Simulation summary

Within r²SCAN, an excess electron self-trapped as a small polaron in zircon-type yttrium phosphate is found to have an energy gain upon self-trapping of 0.53 eV, an energy level below the conduction band minimum of 1.33 eV, an energy cost of the lattice distortion of 0.80 eV and a migration barrier of 0.14 eV.
Within HSE, the (121) surface plane of olivine-type calcium thiosilicate (terminated by S over 2 S, from the bulk band edges) is found to have a conduction band minimum below the vacuum level of 2.67 eV.
Carbon on the oxygen site in orthorhombic scandium molybdate (Wyckoff 8d, x = 0.17, y = 0.36, z = 0.2) was studied in r2SCAN with HSE06 band edges (remark: further charges may be stable), where its ZPL (e⁻ capture at q = +3) equals 2.82 eV, its reorganisation energy λ for electron capture by a centre of charge +3 equals 1.75 eV, its average phonon energy for electron capture in charge state +3 equals 32 meV, its lower limit on the Huang–Rhys factor for electron capture by a center of charge +3 equals 54.9, its classical energy barrier to non-radiative electron capture by the defect in charge state +3 equals 0.16 eV and its photoluminescence peak energy for radiative recombination of a conduction-band electron with the defect in charge state +3 equals 1.07 eV.
A selenium vacancy in ordered BeTe0.6Se0.4 (space group I-4m2, tetragonal) (in the growth regime where the defect forms most readily) was studied in r2SCAN with HSE06 band edges, where its ΔHf (EF = E_VBM + Eg/2) equals 3.36 eV.
Within r2SCAN on a learned potential's paths, Ca migration by the vacancy mechanism in Ca2GaAlO5 (space group Ima2) (charge: 2, path: the easiest that leads in all three directions) is found to have an energy barrier for 3D migration of 2.56 eV.
Chlorine on the oxygen site in gallium iodate (Ga(IO3)3) (space group P63, hexagonal) (Wyckoff 6c, x = 0.05, y = 0.22, z = 0.89, at equilibrium with the competing phases the host would decompose into) was studied in r2SCAN with HSE06 band edges, where its ΔHf (EF = E_VBM + Eg/2) equals 2.29 eV.
Within r2SCAN+rVV10, the (001) surface of BaAu2Sb2 (space group P21/m) (ending in half a plane of Sb over Au) is found to have an azimuthally averaged tensile surface stress of 0.8 N/m.
A randomly mixed alloy of Ca0.25Y0.75VO3 (space group Pnma, orthorhombic) was studied in r2SCAN+U (remark: One of its two starts of the spins gave no result, and may have been far lower, so its energies are only upper limits), where its ΔHf equals -3.21 eV/atom.
The (010) surface of AgAuTe4 (space group P2/c) (ending in Ag over 2 Te) was studied in r2SCAN+rVV10, where its surface relaxation Δz of the outer Ag atoms (relative to the slab center, outward positive) equals -0.75 Å.
The (107) surface plane of O5Pr2S2Ti2 (space group I4/mmm, tetragonal) (terminated by S over PrO, Ti, S, O, O, O, PrO and Ti) was studied in r²SCAN, where its surface relaxation Δz of the outer S atoms (relative to the slab center, outward positive) equals -0.49 Å.
The (100) surface plane of AuMg4Pt3 (space group P4/mmm, tetragonal) (terminated by Mg (out of 4 Mg) over PtAu (out of Pt3Au) and 4 Mg) was studied in r²SCAN, where its work function Φ equals 3.54 eV.
Within r²SCAN, the (001) surface plane of ordered HfCoIrGa0.5Al0.5 (space group P-4m2, tetragonal) (terminated by half a layer of CoIr over HfAl) is found to have a work function Φ of 4.18 eV.
Within HSE, the (111) surface plane of double perovskite Ba2BiO6Y (terminated by half a layer of Bi over BaO3, from the bulk band edges) is found to have an ionization energy of 5.36 eV.
The (103) surface plane of NdNi2Si2 (space group I4/mmm, tetragonal) (terminated by Ni over Si) was studied in r²SCAN, where its work function Φ equals 3.90 eV.
Within r²SCAN, the (010) surface plane of CaO6Si2Zn clinopyroxene (terminated by half a layer of O over Ca, from the bulk band edges) is found to have an ionization energy of 7.35 eV.
Nitrogen on the tellurium site in Cu2HgSe2SnTe2 (space group C2, monoclinic) was studied in HSE, where its (0/-1) defect level above the top of the valence band equals 0.04 eV and its (0/-1) defect level below the bottom of the conduction band equals 0.33 eV.